Calculated properties

Task: estimate the LAK on r2SCAN geometries result for an O atom (bonded to 3 In and 1 Zn at 2.03 to 2.35 Å) in amorphous In-Ga-Zn-O (In:Ga:Zn = 5:1:6) (sample 7, generated by quenching, no defect introduced) (remark: such values missed their lab check; a learned potential made the glass).
Answer: ¹⁷O quadrupolar coupling constant C_Q -3.00 MHz

Task: estimate the r2SCAN meta-GGA result for the Al_Ga-Be_Ga associate in hexagonal gallium(III) nitride (charge 0, Cs symmetry, local vibrational mode: the 6th highest of 8, in a phonon gap).
Answer: fraction of the mode's kinetic energy localized on the defect's Al atom 0.48, fractional contribution of a nearby gallium atom to the kinetic energy of the mode (greater of 2 such contributions) 0.08, proportion of the vibrational mode's kinetic energy carried by an N neighbour 1.88 Å away from the Al of the defect (greater share of 2 such neighbours) 0.07, proportion of the vibrational mode's kinetic energy carried by an N neighbour 1.88 Å away from the Al of the defect (lesser share of 2 such neighbours) 0.07, mode kinetic energy fraction on the smaller contributor of 2 nearby Ga atoms 0.07 and angle between the c axis and the displacement of the defect Al atom 89 degrees

Q: What does harmonic transition-state theory on RPBE//rev-vdW-DF2 give for the reaction NH3* + Cl* → NH2* + HCl* on Al-terminated Ni2Al3(10-11) (remark: a lower minimum lies just before the saddle)?
A: The log₁₀(k1/s⁻¹), forward step, per site with θ = 1 for each adsorbed reactant, T = 200 °C is -4.2, the log₁₀(k1/s⁻¹), forward step, per site with θ = 1 for each adsorbed reactant, T = 300 °C is -1.4 and the log₁₀(k1/s⁻¹), forward step, per site with θ = 1 for each adsorbed reactant, T = 400 °C is 0.6.

Task: estimate the HSE06 hybrid DFT result for the Y_Hf-Y_Zr associate in HfZrO4 (hafnium zirconate) (Pc) (polar orthorhombic phase, Hf and Zr in alternate (001) planes, charge -1, spin 1/2, about C1 symmetry, nucleus: O with 2 Hf at 2.05 to 2.28 Å and 1 Zr at 2.18 Å, 2.36 Å from the atom with the most spin) (remark: this charge is never the stable one).
Answer: isotropic ¹⁷O HFCC -38.1 MHz, anisotropic part b of the ¹⁷O hyperfine interaction (A∥ = a_iso + 2b) -42.9 MHz, ¹⁷O NQCC -4.20 MHz, asymmetry parameter of the electric-field-gradient (EFG) tensor 0.45, Voronoi spin population of the atom 0.260 electrons and s-orbital spin population in the atom's PAW sphere 0.007 electrons